First-principles data

Compound, Space group, Theory, Result
monoclinic TaNb₂S₆, C2/m, r²SCAN+rVV10, average Bader volume per Ta atom 11.8 Å^3; average Bader volume per Nb atom 12.3 Å^3; average Bader volume per S atom 24.0 Å^3
tetragonal CoIr₈, I4/mmm, DFT (r2SCAN), average Bader volume per Co atom 9.5 Å^3; average Bader volume per Ir atom 14.5 Å^3
monoclinic AuNbS₃, P2₁/m, hybrid DFT (HSE06), calculated direct band gap 0.71 eV; calculated energy gap including spin-orbit interaction 0.52 eV; calculated SOC-corrected minimum direct gap 0.70 eV
monoclinic Nb₄CoRu₅, C2/m, DFT (r2SCAN), on-site magnetic moment m_Co 1.70 μ_B
Rb2ScInBr6, R-3, r²SCAN+rVV10, energy separation between the two highest valence bands 1.31 eV
trigonal Ti₄WIr, P3̄m1, DFT (r2SCAN), average Bader volume per Ti atom 10.9 Å^3; average Bader volume per W atom 23.7 Å^3; average Bader volume per Ir atom 26.9 Å^3
trigonal Cs₂NaFeH₆, P3̄m1, hybrid DFT (HSE06), calculated bandgap energy 3.32 eV
triclinic WTe₄Cl, P1̄, r²SCAN+rVV10, atomic volume 29.4 Å^3/atom
C12H11BrO2, P21, r²SCAN+rVV10, conduction-band effective mass along a 2.1 mₑ; electron effective mass me* along the b direction 2.3 mₑ; electron effective mass along c 3.1 mₑ
orthorhombic Sc₂IrPtGa₄, Amm2, DFT (r2SCAN), free-carrier plasma energy without interband screening 4.45 eV; minimum unscreened ħω_p over polarizations 3.88 eV; lowest volume plasmon energy Ep 16.03 eV; Q_LSP (−ε′/ε″) at 633 nm 0.17; solar absorptance αs (opaque) 43 %; visible light transmittance of a 10 nm film 28 %
CaMo3O(PO4)3, P21/m, r²SCAN+U shifted to the HSE06 gap, RI at 589 nm (25° from the c axis) 1.83; refractive index along the b axis at 589 nm 1.86; refractive index at 589 nm for light polarized at 34° to a 1.89
hexagonal NiSe, P63/mmc, DFT (r2SCAN), principal component of the electric field gradient at the nickel site -0.007 ×10²¹ V/m²; quadrupole asymmetry parameter for nickel 0.00; magnitude of the Ni quadrupole coupling constant 0.029 MHz; highest-frequency Ni NQR line 0.015 MHz; principal component of the electric field gradient at the selenium site -6.56 ×10²¹ V/m²; quadrupole asymmetry parameter for selenium 0.00